Simulation summary

With optB88-vdW//rev-vdW-DF2, we obtain for the reaction Rh(MeCp)(chd)(g) + 12 NH3(g) → Rh(s) + 12 HCN(g) + 39/2 H2(g) (chd: 1,3-cyclohexadiene) (remark: this method missed its lab check, putting depositions too far uphill) an electronic energy change of the reaction, ΔE of 24.07 eV, a Gibbs reaction energy at 200 °C, all gases at 1 bar each of 7.63 eV, a Gibbs reaction energy at 300 °C, all gases at 1 bar each of 5.14 eV and a Gibbs reaction energy at 400 °C, all gases at 1 bar each of 2.60 eV. Calculations on perovskite BaTiO3:Al,F (1 Al_Ti + 1 F_O per 8 f.u.) (lowest arrangement found, stress-free, space group Cm, pseudocubic axes a ≤ b ≤ c) with DFT-LDA (remark: not checked against measurements; the cell is polar, so this may be a frozen ferroelectric's response; includes local shifts around the defects) yield an ionic contribution to the polarization based on formal charges of 14.4 μC/cm2. With r2SCAN+rVV10, we obtain for the reaction Mg-O + H2O → Mg-OH + H-O of one molecule with one Mg-O bond in MgAl2O4 glass (at one 2.05 Å bond picked as typical, with the attacked Mg bonded to 5 O, and the leaving O to 3 Al and 1 Mg at angles of 96°, 111° and 114° to the bond) (remark: this method missed its lab check on reaction energies; a learned potential made the glass; other bonds change too; the search is unsure in glasses with a metal; the attacked bond doesn't fully break) a ΔrG at 25 °C and gas partial pressures of 1 bar each of 1.24 eV, a ΔrG at 400 °C and gas partial pressures of 1 bar each of 1.90 eV and a ΔrG at 900 °C and gas partial pressures of 1 bar each of 2.74 eV. With dielectric-dependent range-separated hybrid r2SCAN, we obtain for Se vacancy filled by CH in a freestanding 2H-MoSe2 monolayer a thermodynamically stable charge state with the Fermi level at mid-gap of -1 e, a stable charge state, max. of 0.00 e and a lowest thermodynamically stable charge state of -1 e. With harmonic transition-state theory on optB88-vdW//rev-vdW-DF2, we obtain for EtCp(ads) + O(ads) → cyclo[C(CH2CH3)CCHCHCH](ads) + OH(ads) on Ru(10-15) (remark: the same calculation in rev-vdW-DF2 missed its lab check on barriers) a log10 of the forward rate constant in site⁻¹ s⁻¹ at 200 °C and unit coverages of -2.0, a log10 of the forward rate constant in site⁻¹ s⁻¹ at 300 °C and unit coverages of 0.6, a log10 of the forward rate constant in site⁻¹ s⁻¹ at 400 °C and unit coverages of 2.5 and a log10(k_rev/s⁻¹) at 300 °C, per site at unit coverages of 2.2. With ωB97M-V//ωB97X-D3(BJ), we obtain for the gas-phase dissociative electron attachment e⁻ + Sn(iPr)(NMe2)2 → Sn(NMe2)2 + iPr⁻ (remark: not checked against measurements) a thermodynamic threshold energy at 0 K of 0.94 eV. Calculations on the aqueous cleavage of the Si-F bond of Si(OSiH3)3-F (a cluster model of fluorinated SiO2) by acid hydrolysis with H3O⁺ (3 further explicit waters, etchant at 1 mol/L, an alternative to the lowest path found, associative path) with ωB97M-V/C-PCM//B3LYP-D4 (remark: this method missed its lab check; probably too high, as the hydronium must stay beside the bond) yield an overall free-energy barrier ΔG‡ (25 °C, largest climb from the reactants or any earlier minimum) of 126.4 kJ mol⁻¹. With LAK on r2SCAN geometries, we obtain for a Ga atom (bonded to 6 O at 1.92 to 2.33 Å) in a-InGaZnO (In:Ga:Zn = 1:2:1) (defect-free, quenched sample 1) (remark: such values missed their lab check; a learned potential made the glass) a C_Q (e²qQ/h) of ⁷¹Ga of 20.4 MHz. With PBE0-D3(BJ)//ωB97X-D3(BJ), we obtain for F⁻ production by DEA to gas-phase CF3CH2CF3 with CF3CH2CF2 as the neutral fragment (parent molecule: 1,1,1,3,3,3-hexafluoropropane) (remark: not checked against measurements) a thermodynamic threshold energy at 0 K of 1.97 eV. Calculations on the gas-phase dissociative ionization e⁻ + HfCp2Me2 → HfCpMe2 + Cp⁺ + 2 e⁻ with ωB97M-V//ωB97X-D3(BJ) (remark: not checked against measurements) yield a thermodynamic threshold energy at 0 K of 12.85 eV. With a collision-limit estimate on ωB97M(2)//PBE0-D3(BJ), we obtain for the gas-phase reaction Cr(PF3)6 → Cr(PF3)5 + PF3 (remark: not checked against measurements) a log10 of an upper bound on the high-pressure rate constant in s⁻¹ at 200 °C of -3.3, a log10 of an upper bound on the high-pressure rate constant in s⁻¹ at 300 °C of 1.0 and a log10 of an upper bound on the high-pressure rate constant in s⁻¹ at 400 °C of 4.1. Calculations on θ-CuAl2 symmetric tilt grain boundary (101)[010] with substitutional W on Cu sites (4.34 solute atoms per nm²) with PBEsol + Landauer transport (remark: the same calculation in r2SCAN missed its lab check on pure metals' clean boundaries; a lower structure of the clean boundary exists; the solute changed the boundary's structure; may not be converged) yield a segregation-induced change in GB specific resistance of 1.58 fΩ m², a specific resistance of 2.22 fΩ m², an average electron reflection coefficient of 69.2 % and a Landauer G/A of 0.3116 ×10¹⁵ S/m². Calculations on an In atom (bonded to 4 O at 2.06 to 2.49 Å and 1 N at 2.17 Å; bonded to the added N; 6.0 Å into the amorphous InGa3Zn2O8 from the interface) at an O vacancy with added N (charge 0; spin moment 1 μB; 6.4 Å into the amorphous InGa3Zn2O8 from the interface) in a stack of HfO2 on InGa3Zn2O8 (both amorphous) with HSE06 ΔSCF (remark: atoms' shifts narrowly missed their lab check; one small model of the interface; the mean of any spin-split line) yield a change in the same atom's In 3d binding energy on introducing the defect of -0.15 eV. Calculations on Hf_Ni in cubic nickel monoaluminide [Pm-3m, #221] (rich limits set by the pure elements or spontaneous vacancies, ignoring other compounds) with PBEsol on r2SCAN geometries (remark: not checked against measurements) yield a Hf impurity formation energy in the Ni-rich limit, referenced to bulk Hf of 2.83 eV and a Hf impurity formation energy in the Al-rich limit, referenced to bulk Hf of 1.71 eV. With r2SCAN+rVV10, we obtain for one N2 molecule in F-doped silicon oxide (SiOF) with 7 at.% F (amorphous Si36F8O68 model) (at one cell's lowest site, centred 3.06 Å from the nearest atom of the undisturbed glass, closest contact N to F 3.04 Å, at rest) (remark: the glass is a bond-switching model) a highest harmonic eigenfrequency of the guest with the glass immobilised of 2500 1/cm, a 2nd highest guest harmonic frequency in the frozen-host approximation of 110 1/cm, a 3rd highest harmonic vibrational wavenumber of the guest in the rigid glass of 90 1/cm, a 4th highest harmonic frequency of the guest (host atoms fixed) of 80 1/cm, a 5th highest harmonic frequency of the guest (host atoms fixed) of 60 1/cm and a 6th highest harmonic frequency of the guest (host atoms fixed) of 40 1/cm. With ωB97M-V//ωB97X-D3(BJ), we obtain for the gas-phase ligand exchange MoO2Br2 + Al(CH3)2Cl → MoO2BrCl + Al(CH3)2Br (remark: not checked against measurements) a ΔH_rxn at 298 K of 5.1 kJ mol⁻¹, a reaction Gibbs energy ΔrG at 100 °C and 1 bar of 2.8 kJ mol⁻¹, a reaction Gibbs energy ΔrG at 200 °C and 1 bar of 2.1 kJ mol⁻¹, a reaction Gibbs energy ΔrG at 300 °C and 1 bar of 1.4 kJ mol⁻¹ and a reaction Gibbs energy ΔrG at 400 °C and 1 bar of 0.7 kJ mol⁻¹.